DFT results

low-density non-crystalline InGaZnO4 (mass density 5.53 g/cm³), O atom (of a hydroxyl; neighbours Ga at 1.90 Å (which has 4 O), Ga at 2.06 Å (5 O); H at 1.002 Å; 1.0 Å from the defect) at an O vacancy holding two H (charge +2; as one H on metal and a hydroxyl; the missing O was bonded to 1 Ga and 2 Zn; nearest metals Ga at 2.1 Å, Zn at 2.2 Å, Zn at 2.5 Å, Zn at 3.3 Å and Ga at 3.9 Å) by r2SCAN ΔSCF (remark: a learned potential made the glass; without the cell's charged background, about 0.2 eV higher per unit of positive charge) -> O 1s chemical shift in binding energy, referenced to the average of all O sites in the defect-free film 1.83 eV